Computed values

Formula  Symmetry  Case  Method  Remark  Result
rhombohedral LaAlO₃  -  cobalt replacing aluminum (Co(Al)), charge 0, atom: O with 1 Al at 1.92 Å, 1 Co at 1.92 Å and 4 La at 2.48 to 2.87 Å, 1.9 Å from the defect  HSE06 ΔSCF on r2SCAN geometries  such values missed their lab check  ΔEB(O 1s) relative to the perfect crystal 0.00 eV
first activated complex formed when an aqueous HF₂⁻ ion breaks the molybdenum–oxygen bond of the MoO₃ model compound MoO₂(OH)-OMoO₂OH  -  6 further explicit waters, etchant at 1 mol/L, a path on which the metal first binds the new group; at this point: Mo-F forms  B3LYP-D4/C-PCM  -  Mo(central)–O(leaving) bond length 1.806 Å; magnitude of the unstable-mode frequency 90 cm^-1; r(Mo–F, forming) 2.841 Å; entering group–reaction centre–leaving group angle 76 degrees
diamond(111), with one H on each top C atom, after adsorbing 18.3 O per nm²  -  removal of one surface atom as C(g), 0.88 nm^2 surface supercell  RPBE//r2SCAN+rVV10  not checked against measurements; an upper bound  minimum removal energy over the sites sampled, any ligands coming from the surface 10.79 eV
interstitial Be in porous organosilicate glass (SiCOH) (methyl:Si ratio 2:3)  -  defect charge +1, energetically preferred site of each cell, arithmetic mean over cells  r2SCAN  this method missed its lab check; the glass is a bond-switching model  nearest-neighbour distance from Be 1.44 Å
interstitial H in amorphous In-Hf oxide (In:Hf = 5:1)  -  155-atom sample no. 1  DD-PBE0 + transition-state theory with r2SCAN prefactors  a learned potential made the glass; the activation energy is too high, to judge by measurements on In-Ga-Zn oxides  log10 of the defect diffusion coefficient in cm²/s for charge state +1 at 100 °C -18.5; log10 of the defect diffusion coefficient in cm²/s for charge state +1 at 200 °C -14.9; log10 of the defect diffusion coefficient in cm²/s for charge state +1 at 300 °C -12.5; log10 of the defect diffusion coefficient in cm²/s for charge state +1 at 400 °C -10.8
clean (110) surface of rutile-phase SnO₂ following HBr adsorption to a coverage of 3.1 molecules/nm²  -  removal of one surface atom as H2O(g), 1.29 nm^2 surface supercell  HSE06//r2SCAN+rVV10  not checked against measurements; an upper bound; sensitive to the slab's thickness  minimum removal energy over the sites sampled, any ligands coming from the surface 2.06 eV
amorphous In-Zn oxide (In:Zn = 1:5)  -  O atom (bonded to 3 In; to 3 In and 1 Zn without the defect; 3.21 Å from the defect) at an O vacancy (charge 0; the missing O was bonded to 1 In and 3 Zn; nearest metals Zn at 1.6 Å, Zn at 2.1 Å, Zn at 2.3 Å, In at 2.6 Å and Zn at 3.3 Å)  r2SCAN  such values missed their lab check; a learned potential made the glass; the sign means little, as η is near 1  electric quadrupole coupling constant C_Q of the O-17 nucleus 4.02 MHz; asymmetry ηQ of the quadrupole coupling tensor 0.93
Ti-O bond breaking by F⁻(aq) in TiO₂ modeled as a Ti(OH)₂F-OTi(OH)₃ cluster  -  3 extra explicit H2O, [etchant] = 1 M, incoming ligand coordinates to the metal first  r2SCAN-D4/SMD//B3LYP-D4  this method missed its lab check; includes the metal's uptake of water; the metal may hold too few waters; forms with a further bridge, which can be much lower, were left out  free energy of the pre-reaction complex with respect to the isolated reactants at 25 °C -16.4 kJ mol⁻¹; Gibbs free energy change at 25 °C from the separated reactants to transition state 1 (Ti-F bond-forming step) -1.1 kJ mol⁻¹; Gibbs free energy of the second intermediate (bond intact, new non-water ligand on the metal) relative to the separated reactants at 25 °C -20.4 kJ mol⁻¹
gallium vacancy near the heterointerface of pseudomorphic Al₀.₂₅Ga₀.₇₅N grown on GaN(0001)  -  1.0 Å into Al₀.₂₅Ga₀.₇₅N from interface 2, N-face GaN (000-1) / Al₀.₂₅Ga₀.₇₅N, 4-fold N coordination  TASK  one site in one model; the defect moves or rebonds away from this site; not converged with the cell's size; a broken-symmetry spin state; the same calculation in HSE06 missed its lab check  effective correlation energy U_eff at charge state +2 -0.89 eV
bare Al(111)  -  Si atom (in Cl5Si2; bonded to 2 Cl and Si, and to Al of the surface) of reacted Si2Cl6 (split into Cl5Si2 (on Al) and Cl (on Al)), coverage 0.91 per nm²  r2SCAN on r2SCAN+rVV10 geometries  other products may be lower  net Bader charge of the silicon atom in the ground state 0.92 e; Q_Bader of Si (final state, incl. core-hole charge) 0.26 e; adsorbate's uptake of Bader electrons in response to core ionisation (overstates the charge transfer) 0.68
Ti₂AlC  P6₃/mmc, No. 194  P trapped at a vacancy of Ti, P with 5 Ti and 7 Al neighbors, one Al leaving its site to form the antisite Al_Ti  PBEsol on rescaled r2SCAN geometries  not checked against measurements; the lone vacancy reconstructs, with one Al atom moved from its own site to a site of Ti  binding energy of interstitial phosphorus to the vacancy excluding ZPE (positive for attraction) 2.90 eV; vacancy trap binding energy for the phosphorus interstitial (attraction positive, r2SCAN ZPVE included) 2.92 eV
aqueous ligand substitution [Hf(OH)₄(H₂O)₂] + C₇H₆O₃ → [Hf(C₇H₄O₃)(OH)₂(H₂O)₃] + H₂O  -  ligand, in any protonation state: salicylate  PBE0-D3(BJ)/SMD//B3LYP-D4 with 12 explicit outer waters  not checked against measurements, and ωB97M-V/SMD's mean absolute error on binding constants is 2.5 log units  logarithmic equilibrium constant log K at 25 °C 4.7
Ni₂Si  Pnma, No. 62  diffusion of interstitial beryllium, b is the shortest and c the longest lattice vector  RPBE on r2SCAN geometries  not checked against measurements  energy barrier for migration parallel to [010] 0.52 eV; activation energy for migration within the (100) plane 0.80 eV; activation energy for migration in three dimensions 0.85 eV; solution energy at the highest saddle point, relative to bulk Be 2.48 eV
amorphous In-Ga-Zn oxide (In:Ga:Zn = 1:3:6)  -  Zn atom (bonded to 5 O; to 4 O without the defect; 2.51 Å from the defect) at an O vacancy holding two H (charge +2; as one H on metal and a hydroxyl; the missing O was bonded to 2 Ga and 1 Zn; nearest metals Ga at 1.8 Å, Ga at 1.9 Å, Zn at 2.6 Å, Zn at 3.2 Å and Ga at 3.4 Å)  r2SCAN  such values missed their lab check; a learned potential made the glass  C_Q (e²qQ/h) of ⁶⁷Zn 10.0 MHz; asymmetry ηQ of the quadrupole coupling tensor 0.17
Ni  -  migration of the Zr(Ni)–V(Ni) pair, path: the lowest for long-range travel  RPBE  this method missed its lab check  minimum eigenvalue of ΔPij = Pij(saddle) − ⟨Pij(ground state)⟩, averaged over orientations, P being the elastic dipole tensor (positive for expansion) -2.3 eV; intermediate principal value of the saddle-point elastic dipole tensor relative to the orientation-averaged ground state (positive = expansive) 2.4 eV; maximum eigenvalue of the elastic dipole difference P_saddle − ⟨Pgs⟩, with ⟨ ⟩ the average over orientations (positive = expansive) 8.4 eV
V_O in a-Sn-Zn-O (Sn:Zn = 2:1)  -  -  HSE06 (relaxed in HSE06)  a learned potential made the glass; not checked against measurements; the RPA puts such levels lower in energy; some of its traps are shallow in r2SCAN, and may ionise in a larger cell  standard deviation over sites of the Fermi level at which charge states +2 and 0 have equal formation energy 0.45 eV; std. dev. of ε(+2/0) across sites, each charge state taken after any hop to lower energy 0.45 eV; site-to-site standard deviation of the ε(+2/0) charge-transition level, both charge states at the same site 0.25 eV
ZrSi₂  Cmcm, No. 63  diffusion of interstitial boron, kick-out configuration with B in place of Si at the energy minimum, transport along the fastest axis [100]  r2SCAN+rVV10 + harmonic transition-state theory on rescaled r2SCAN geometries and vibrations  not checked against measurements; one saddle of the network is mostly a move of host atoms, with an assumed prefactor; an unconverged hop may be higher; most of the impurity would be trapped at vacancies, so a measured diffusivity would be lower  log10 of the diffusion coefficient in m²/s at 100 °C -22.2; log10 of the diffusion coefficient in m²/s at 400 °C -14.7; log10 of the diffusion coefficient in m²/s at 800 °C -11.2; activation energy for diffusion from the Arrhenius slope at 400 °C 1.26 eV; log10 of the diffusion pre-exponential factor D0 (m²/s) at 400 °C -5.3
amorphous phase of In-Ga-Zn-O with 2:1:2 cation stoichiometry  -  H atom (neighbours Zn at 1.70 Å (which has 3 O), Zn at 1.75 Å (3 O); nearest O at 2.68 and 3.06 Å) at an O vacancy holding one H (charge +1; as H on metal; the missing O was bonded to 1 In and 3 Zn; nearest metals Zn at 1.9 Å, Zn at 2.3 Å, Zn at 2.5 Å, In at 2.8 Å and Zn at 3.8 Å)  HSE06 on r2SCAN geometries  such values missed their lab check, which had only other elements; a learned potential made the glass  ²H NMR quadrupolar coupling parameter C_Q -0.038 MHz; asymmetry ηQ of the quadrupole coupling tensor 0.48
reaction Ru(Me-amd)2(CO)2* → Ru(Me-amd)(CO)2* + Me-amd* on Al-terminated RuAl(100) precovered with 1.9 Me-amd per nm²  -  1.61 nm² cell, Me-amd: N,N'-dimethylacetamidinate  RPBE//rev-vdW-DF2  DFT didn't follow the whole path; the reactant is unbound in this method, so this means little  activation energy from the adsorbed reactant 0.36 eV
GaAs  -  tin-sulfur pair (Sn(Ga)–S(As)), energetically preferred configuration in each charge state  HSE06  the pair may not be bound  (2+/0) thermodynamic transition level above the valence band edge 0.86 eV; d(ET − EV)/dp, +2/0 level -2 meV/GPa; pressure coefficient of EC − ε(+2/0) 119 meV/GPa
dissociation of adsorbed SiH₃N(CH₃)₂ into adsorbed N(CH₃)₂ and SiH₃ on the Si-terminated (112) surface of tetragonal WSi₂ carrying 18.5 W atoms per nm²  -  cell cross-section 1.24 nm^2  RPBE//rev-vdW-DF2  the barrier may be too high, as the path starts above the reactants' lowest state; the layer is metastable; further bonds break past the saddle  apparent activation energy relative to the gas-phase reactant -1.69 eV
the gas-phase protolysis SiCl(CH3)3 + PH3 → CH3Si(CH3)2PH2 + HCl  -  -  ωB97M-V//ωB97X-D3(BJ)  this method missed its lab check on activation energies  enthalpy of the singlet transition state for step 2 of 2 relative to the separated reactants at 298 K 160.6 kJ mol⁻¹
rearranged amorphous Si₃N₄ with NH₂ and NH groups  -  one impact of a neutral 25 eV Ne atom, normal incidence, impact line 1.12 Å from a N atom 4.2 Å below the top and 0.41 Å from a Si atom 5.2 Å below the top, slab at 0 K, at peak force on the projectile  r2SCAN molecular dynamics  one trajectory, not a mean; a learned potential made the glass  force on the bombarding species 24.8 eV/Å; rNN(projectile–Si) 1.37 Å; depth of the impinging particle referenced to the topmost atom of the host (positive downwards) 4.08 Å; projectile's kinetic energy 8.48 eV
a-SiC:H (42 at.% H, Si₄₀C₄₄H₆₀)  -  reaction Si-C + CH3OH → Si-OCH3 + H-C of one molecule with one Si-C bond, at one 1.88 Å bond picked as typical, with the attacked Si bonded to 3 C and 1 Si, and the leaving C to 2 H and 2 Si at angles of 101°, 113° and 116° to the bond  transition-state theory on r2SCAN+rVV10  not checked against measurements; the glass is a bond-switching model; no tunnelling or back reaction  log10 prefactor (s⁻¹, incl. ZPE term, 25 °C) 13.9; intrinsic rate constant at 400 °C with the molecule in place at the bond (log10 of the value in s⁻¹) -9.2; decadic logarithm of the rate in s⁻¹, normalised per bond, with the dissolved molecules in equilibrium with 1 bar of gas at 400 °C -18.2; log10 prefactor (s⁻¹, incl. ZPE term, 400 °C) 12.8; intrinsic rate constant at 900 °C with the molecule in place at the bond (log10 of the value in s⁻¹) -0.2; decadic logarithm of the rate in s⁻¹, normalised per bond, with the dissolved molecules in equilibrium with 1 bar of gas at 900 °C -8.8
Si diffusion in bulk hcp Ru  -  -  r2SCAN  this method missed its lab check  Em(Si_Ru–V_Ru) 1.79 eV
COH* → OH* + C* on Al-terminated Ni₂Al₃(10-11)  -  -  rev-vdW-DF2  this method missed its lab check  activation energy from the adsorbed reactant 0.12 eV
TaSi₂  P6₂22, No. 180  diffusion of interstitial boron  RPBE on rescaled r2SCAN geometries  not checked against measurements  activation barrier for 3D migration neglecting zero-point vibrational energy 1.93 eV; migration energy Em for three-dimensional diffusion including r2SCAN ZPE 1.91 eV
antipolar orthorhombic (Pbca) HfO2 with Gd on 6.25% of the cation sites and F on 3.12% of the anion sites  -  stress-free, one quasi-random Hf30Gd2O62F2 cell  r2SCAN  not checked against measurements  relative energy (polar Pca2_1 phase = 0) -11.9 meV per formula unit
the gas-phase protolysis TiH2Br2 + H2 → TiH3Br + HBr  -  -  ωB97X-D3(BJ)  -  length of the first reactant's titanium–bromine bond undergoing reaction 2.31 Å; MBO(Ti–Br) for the reacting bond in the first reactant 1.17; Hirshfeld stockholder charge of the first reactant's titanium atom 0.41 e; interatomic distance of the second reactant's H–H bond involved in the reaction 0.76 Å; MBO(H–H) for the reacting bond in the second reactant 1.00
amorphous Ga-Zn oxide (Ga:Zn = 2:1)  -  Ga atom (neighbours O at 1.84, 1.86 and 1.86 Å; H at 1.66 Å; nearest metal Zn at 2.73 Å; 1.66 Å from the defect) at an O vacancy holding one H (charge +1; as H on metal; the missing O was bonded to 3 Ga; nearest metals Ga at 1.8 Å, Ga at 1.9 Å, Ga at 2.9 Å, Ga at 3.5 Å and Zn at 3.5 Å)  LAK on r2SCAN geometries  such values missed their lab check; a learned potential made the glass  ⁷¹Ga quadrupole coupling constant (C_Q) -9.8 MHz; asymmetry ηQ of the quadrupole coupling tensor 0.69
reaction H₂O₂* → OOH* + H* on Ir(111) precovered with 1.9 hfac per nm²  -  1.61 nm² cell, hfac: hexafluoroacetylacetonate  harmonic transition-state theory on rev-vdW-DF2  this method missed its lab check on clean surfaces' barriers; an adsorbed state may be short-lived; the barrier may be far too high, as the path may not begin at the reactant's lowest pose; only an estimate, as no saddle converged; may be too fast, as any rise to the separated fragments isn't counted; a reactant or product has no intact minimum; further bonds break past the saddle  log10 of the forward rate constant in s⁻¹ at 200 °C 7.6; log10 of the forward rate constant in s⁻¹ at 300 °C 8.6; log10 of the forward rate constant in s⁻¹ at 400 °C 9.2
β-Ga₂O₃  C2/m, No. 12  nitrogen-hafnium pair (N(O)–Hf(Ga)), q = 0, sites: O (4 Ga at 1.87–2.07 Å) and Ga (6 O at 1.94–2.07 Å)  r2SCAN  -  avg. Bader charge (2 O sites, 2.2 Å from defect center) -1.33 e; Bader effective charge of an individual Ga atom at a distance of 2.3 Å from the defect center 1.95 e; Bader effective charge of an individual O atom at a distance of 2.4 Å from the defect center -1.31 e; Bader effective charge of an individual Ga atom at a distance of 2.4 Å from the defect center 1.93 e; Bader effective charge of an individual O atom at a distance of 2.5 Å from the defect center -1.33 e; Bader effective charge of an individual Ga atom at a distance of 2.6 Å from the defect center 1.84 e